First-principles data

- 4H-SiC, P_i, in the growth that favours it most, with chemical potentials relative to the elements of 0 eV for P: r2SCAN with HSE06 band edges (remark: a lower state may be missing; not checked against measurements) defect formation energy of the +2 charge state for E_F at the valence band edge 6.32 eV, defect formation energy of the +1 charge state for E_F at the valence band edge 7.09 eV, defect formation energy of the 0 charge state for E_F at the valence band edge 9.40 eV, defect formation energy of the -1 charge state for E_F at the valence band edge 11.70 eV, defect formation energy of the -2 charge state for E_F at the valence band edge 15.24 eV, formation energy with the Fermi level at midgap 8.66 eV
- alpha-AlF3 (space group R-3c), Ti_i, in the growth that favours it most, with chemical potentials relative to the elements of -0.13 eV for Ti: r2SCAN with HSE06 band edges (remark: a lower state may be missing; an unsure finite-size correction; not checked against measurements) defect formation energy of the +3 charge state for E_F at the valence band edge -13.40 eV, defect formation energy of the +2 charge state for E_F at the valence band edge -9.82 eV, defect formation energy of the -3 charge state for E_F at the valence band edge 37.05 eV, formation energy with the Fermi level at midgap 0.69 eV
- t-HfO2, Si_O, in the growth that favours it most, with chemical potentials relative to the elements of 0 eV for Si and -4.77 eV for O: r2SCAN with HSE06 band edges (remark: not checked against measurements) defect formation energy of the +5 charge state for E_F at the valence band edge -16.09 eV, defect formation energy of the +4 charge state for E_F at the valence band edge -12.32 eV, defect formation energy of the +2 charge state for E_F at the valence band edge -2.54 eV, defect formation energy of the +1 charge state for E_F at the valence band edge 2.16 eV, defect formation energy of the -1 charge state for E_F at the valence band edge 11.08 eV
- hexagonal BN, Ni_B, in the growth that favours it most, with chemical potentials relative to the elements of 0 eV for Ni and -1.77 eV for B: r2SCAN+rVV10 with HSE06 band edges (remark: not converged with the cell's size; an unsure finite-size correction; not checked against measurements) defect formation energy of the -3 charge state for E_F at the valence band edge 19.22 eV
- 2H-WS2, Pb_W, with the pure elements as reservoirs: DFT-HSE06 (remark: a lower state may be missing; a hybrid suits this metal reservoir poorly; not checked against measurements) defect formation energy of the 0 charge state for E_F at the valence band edge 7.35 eV
- YAG (Al5Y3O12), Cl_i, with the pure elements as reservoirs: DFT-HSE06 (remark: a lower state may be missing; not checked against measurements) defect formation energy of the +3 charge state for E_F at the valence band edge 0.41 eV, defect formation energy of the +1 charge state for E_F at the valence band edge 2.84 eV
- α-quartz GeO2, Mo_i, in the growth that favours it most, with chemical potentials relative to the elements of -1.06 eV for Mo: r2SCAN with HSE06 band edges (remark: a lower state may be missing; not checked against measurements) defect formation energy of the +1 charge state for E_F at the valence band edge 0.85 eV, defect formation energy of the 0 charge state for E_F at the valence band edge 4.88 eV, defect formation energy of the -1 charge state for E_F at the valence band edge 9.48 eV, defect formation energy of the -2 charge state for E_F at the valence band edge 14.60 eV
- 2H-MoS2 (space group P63/mmc), interstitial Mn, in the growth that favours it most, with chemical potentials relative to the elements of -0.84 eV for Mn: r2SCAN+rVV10 with HSE06 band edges (remark: not converged with the cell's size; a lower state may be missing; not checked against measurements) defect formation energy of the -2 charge state for E_F at the valence band edge 5.22 eV